First-principles data

- LiCrS2 (P-3m1, no. 164), same cell size and shape as LiTiS2: DFT (PBEsol) net moment 0.75 μB per atom
- In2Ga2AlP5 (R3m, no. 160), (0001) biaxial strain, ε = -2.4%: r2SCAN meta-GGA calculated band gap 1.27 eV